{"formula": "C40 vanadium disilicide", "sg": "P6_422", "case": "dilute-limit In incorporation", "xc": "r2SCAN", "remark": "it replaces Si", "ΔH_soln (at solute saturation) [eV]": 2.14, "ΔV [Å³ per solute atom]": 10.5}
{"formula": "hexagonal Mn2Ge", "sg": "P6_3/mmc", "case": "dilute-limit Zn incorporation", "xc": "r2SCAN", "remark": "it replaces Ge", "ΔH_soln (at solute saturation) [eV]": -0.12, "ΔV [Å³ per solute atom]": -0.1}